DFT results

r2SCAN run on AlPt8Si8Ti7 (No. 216) finished: volume per atom = 17 Å³ per atom
r2SCAN+rVV10, for its lowest face run on Cu26Na3 (No. 123) finished: E_surf = 0.29 J m⁻², work function = 2.80 eV
r2SCAN run on SnZr2(012) (No. 62) finished: vacuum work function = 3.7 eV
r2SCAN+rVV10 run on Pd33Se4 (No. 38) (remark: with most of the surface rearranged) finished: weighted surface energy γ̄ (Wulff shape) = 0.82 J m⁻², Wulff area fraction of the main facet family = 67 %, equilibrium crystal shape (ECS) flatness = 3.94, elongation of the equilibrium crystal shape = 1.02, energy of formation of a 5 nm nanocrystal = 0.093 eV atom⁻¹